{"compound": "the reaction Rh(EtCp)(chd)* → Rh(cyclo[C(CHCH3)CHCHCHCH])(chd)* + H* on Rh(211) precovered with 7.9 NH per nm²", "system": "1.78 nm² cell, chd: 1,3-cyclohexadiene", "method": "RPBE//rev-vdW-DF2", "remark": "it binds differently on the clean surface", "change in apparent activation energy relative to the clean surface, both measured from the gas phase [eV]": 1.38}